DFT results

Compound & Space group & System & Theory & Remark & Result \\
\hline
CHCHCHC(ads) → CCHCHC(ads) + H(ads) on the Ni(111) surface & - & - & r2SCAN+rVV10//rev-vdW-DF2 & the same calculation in rev-vdW-DF2 missed its lab check & activation barrier from the adsorbed reactant 0.53 eV \\
gas-phase addition pathway from MoOF₄ + BH₃ to MoH(BH₂O)F₄ & - & - & ωB97X-D3(BJ) & - & Hirshfeld charge on the Mo in the first reactant 1.13 e; B-H distance (reacting bond in the second reactant) 1.20 Å; B-H Mayer bond order (reacting bond in the second reactant) 0.98; Hirshfeld charge on the B in the second reactant 0.18 e \\
trigonal W₂C & P-31m & Ag in solid solution, Δμ_i ≤ 0 and vacancy E_f ≥ 0 as the only bounds on the rich limits, no limits from other compounds & PBEsol on r2SCAN geometries & not checked against measurements & equilibrium activation energy of diffusion as an interstitial, from its most stable site (W-rich) 5.02 eV; equilibrium activation energy of diffusion as an interstitial, from its most stable site (C-rich) 5.13 eV \\
gas-phase reaction Pb(NEtMe)2 → Pb(NEtMe) + NEtMe & - & - & a collision-limit estimate on r2SCAN-D4//PBE0-D3(BJ) & not checked against measurements & log10 of an upper bound on the high-pressure rate constant in s⁻¹ (200 °C) 1.2; log10 of an upper bound on the high-pressure rate constant in s⁻¹ (300 °C) 4.5; log10 of an upper bound on the high-pressure rate constant in s⁻¹ (400 °C) 6.8 \\
CH2C(CH2)NH adsorbed on Al-terminated θ-CuAl2(001) & - & - & rev-vdW-DF2 & the surface itself rearranges & shortest bond from adsorbate C to surface Al 2.08 Å; shortest bond from adsorbate N to surface Al 1.89 Å; C-H bond length within the adsorbate 1.10 Å; longest C-C bond length within the adsorbate 1.45 Å; C-N bond length within the adsorbate 1.35 Å; N-H bond length within the adsorbate 1.03 Å \\
clean Ir(111) surface & - & Cl atom (bonded to 3 Ir of the surface) of reacted ClF3 (split into Cl (on Ir) and 3 × F (on Ir)), at a coverage of 0.98/nm² & r2SCAN ΔSCF on r2SCAN+rVV10 geometries & its lab check passed, but had no case like this; other products may be lower & core-level Cl 2p3/2 binding energy (from the Fermi level, calibrated to one measured line) 198.72 eV \\
Ni3Sn & Pmmn & averaged over orientations, single crystal with fully diffuse surfaces, with the a axis shorter than b & r2SCAN + a Boltzmann size-effect model & not checked against measurements; its bulk resistivity comes from a calculation that missed its lab check & thin-film resistivity at 295 K (5 nm thick) 17.8 μΩ cm; thin-film resistivity at 295 K (10 nm thick) 13.0 μΩ cm; thin-film resistivity at 295 K (20 nm thick) 10.4 μΩ cm; thin-film resistivity at 295 K (50 nm thick) 8.85 μΩ cm \\
β-Ga2O3 & C2/m & C on O's site, charge +3, spin 1/2, on the O site with 3 Ga at a mean 1.91 Å, about C1 symmetry, nucleus: Ga with 3 O at 1.81 to 1.86 Å and 1 C at 2.01 Å, 2.01 Å from the atom with the most spin & HSE06 hybrid DFT & this charge is never the stable one; the isotropic part lacks core polarization & principal ⁶⁹Ga hyperfine value (smallest in size) 33.7 MHz; principal ⁶⁹Ga hyperfine value (middle in size) 43.7 MHz; principal ⁶⁹Ga hyperfine value (largest in size) 84.8 MHz \\
OH-terminated amorphous InGaZnO₄ (restructured, HF uptake of 6.9 molecules nm⁻²) & - & 1.16 nm² surface cell & r2SCAN+rVV10 & a rebuilt layer, which a real surface needn't reach; one patch of a glass that a learned potential made & mean Bader charge before the modification (lifted surface O bonded to 1 H of the added atoms) -1.24 e; mean Bader charge after the modification (lifted surface O bonded to 1 H of the added atoms) -1.23 e \\
fluorine solute at the Σ9 (114)[1-10] coincidence-site-lattice symmetric tilt boundary in bcc tungsten & - & solute coverage of one atom per 0.85 nm² & DFT (PBEsol) & only its sign in r2SCAN was checked against measurements & Rice-Wang change in the work of separation per solute atom (negative if embrittling) (solute at its most stable site on either fracture surface) -3.74 eV \\
hydroxylated α-Al₂O₃(0001) surface with 15.3 bridging OH groups per nm² & - & Zr atom (in C9H17N2Zr; bonded to 2 N and 5 C, and to 3 O of the surface) of the adsorbed product of the step O-H* + ZrCp(NMe2)3 → O-Zr(C5H5)(NMe2)2* + HNMe2, at a coverage of 0.73/nm² & r2SCAN ΔSCF on r2SCAN+rVV10 geometries & its lab check passed, but had no case like this; its calibration, in a metal, may not carry over; the product may have lower forms; less sure for a transition metal in a compound & core-level Zr 3d5/2 binding energy (from the vacuum level of the adsorbate-free surface, calibrated to one measured line) 185.11 eV \\
bare AlN(10-10) & - & Al atom (bonded to 3 C, and to N of the surface) of intact adsorbed AlMe3, coverage 1.08 per nm² & r2SCAN ΔSCF on r2SCAN+rVV10 geometries & not checked against measurements; at best metastable, as a reacted form is lower & core-level Al 2p3/2 binding-energy shift (relative to Al bonded to 3 C in gaseous AlMe3) -1.53 eV; initial-state part of the Al 2p3/2 shift (relative to Al bonded to 3 C in gaseous AlMe3) -0.05 eV; final-state (screening) part of the Al 2p3/2 shift (relative to Al bonded to 3 C in gaseous AlMe3) -1.48 eV \\